compound, method, separation work [J/m2], shortest interatomic distance across the interface [Å], interface dipole [eV]
YVO₄ (100)/GaS (0001), r²SCAN+rVV10, 0.319, 2.95, 0.112
F-43m GaAs(110) on I-42d CuBSe2(101), r²SCAN+rVV10, 0.836, 2.25, -0.0349